First-principles data

| Crystal | System | Functional | Remark | Surface coverage giving the lowest energy per molecule, out of 3.3 and 4.95 [molecules/nm²] |
|---|---|---|---|---|
| bare tetragonal SrTiO3(001), SrO-ended | ordered monolayer of the amine C12H27N (R-NH2 → RNH2*, R = dodecyl) | rev-vdW-DF2 | this kind of calculation missed its lab check | 4.95 |